Computed values

formula & system & functional & remark & result \\
\hline
reaction MoCp2Cl2* → Mo(cyclo[CCHCHCHCH])CpCl2* + H* on Mo(110) precovered with 9.1 CO per nm² & 1.75 nm² cell & rev-vdW-DF2 & this method missed its lab check on clean surfaces' barriers; any barrier to entering the layer is left out & apparent activation energy relative to the gas-phase reactant -0.98 eV \\
reaction Ru(C2H5)Cp(CO)2* → Ru(C2H5)Cp(CO)* + CO* on Ru(0001) precovered with 5.0 O per nm² & 1.59 nm² cell & RPBE//rev-vdW-DF2 & - & apparent activation energy relative to the gas-phase reactant 0.35 eV; ΔE$_a$,app (covered − clean), with gas-phase reference states 0.64 eV \\